Calculated properties

At the DD-RSH-CAM level, interstitial B in BiSbTe3 [P2/m] (an ordered alloy) shows a shortest B–Sb bond length, q = +3 of 2.27 Å and a shortest B–Te bond length, q = +1 of 2.29 Å.